With r2SCAN, we obtain for a suspended (100)-oriented film, 1.29 nm in thickness, of cubic nickel monoaluminide (NiAl) (Pm-3m, no. 221) (9 atomic layers, both faces Al-terminated, with 6.1 H atoms/nm² adsorbed in an ordered layer on the top face) a relaxed interlayer spacing (layers 1 and 2 from the top) of 1.349 Å, a relaxed interlayer spacing (layers 2 and 3 from the top) of 1.479 Å and a relaxed interlayer spacing (layers 3 and 4 from the top) of 1.423 Å.
Calculations on a free-standing 0.64 nm thick (001) film of TiSi2 (Fddd) (with a the shortest axis and c the longest, 3 atomic layers, with 5.1 Cl atoms/nm² adsorbed in an ordered layer on the top face) with r2SCAN yield a relaxed interlayer spacing (layers 1 and 2 from the top) of 2.152 Å and a relaxed interlayer spacing (layers 2 and 3 from the top) of 2.163 Å.
With r2SCAN, we obtain for a suspended (100)-oriented film, 1.16 nm in thickness, of cubic iridium (Ir) (Fm-3m, no. 225) (6 atomic layers, with 6.7 N atoms/nm² adsorbed in an ordered layer on the top face) (remark: the adsorbed layer is unstable against desorbing as molecules) a relaxed interlayer spacing (layers 1 and 2 from the top) of 1.996 Å, a relaxed interlayer spacing (layers 2 and 3 from the top) of 1.879 Å and a relaxed interlayer spacing (layers 3 and 4 from the top) of 1.948 Å.
Calculations on a suspended (10-10)-oriented film, 0.76 nm in thickness, of hexagonal tungsten carbide (WC) (P-6m2, no. 187) (6 atomic layers, unlike faces with the top one C-terminated) with r2SCAN (remark: magnetic here, unlike the bulk, perhaps spuriously) yield a relaxed interlayer spacing (layers 1 and 2 from the top) of 0.618 Å, a relaxed interlayer spacing (layers 2 and 3 from the top) of 1.704 Å and a relaxed interlayer spacing (layers 3 and 4 from the top) of 0.838 Å.
With r2SCAN, we obtain for a suspended (10-10)-oriented film, 0.7 nm in thickness, of hexagonal ruthenium (Ru) (P6$_{3}$/mmc, no. 194) (6 atomic layers, both faces Ru-terminated and cut 0.78 Å above the next layer, with 8.7 N atoms/nm² adsorbed in an ordered layer on the top face) (remark: magnetic here, unlike the bulk, perhaps spuriously) a relaxed interlayer spacing (layers 1 and 2 from the top) of 0.717 Å, a relaxed interlayer spacing (layers 2 and 3 from the top) of 1.642 Å and a relaxed interlayer spacing (layers 3 and 4 from the top) of 0.722 Å.